Simulation summary

Rb₂PtSe₂ (Immm), +2.4% (100) biaxial strain / HSE / computed VBM–CBM gap: 2.0 eV
CaAuRuSi2 (I-4m2) / WC / density of electronic states g(E) within roughly 0.2 eV on either side of the Fermi level: 0.501 states/eV per atom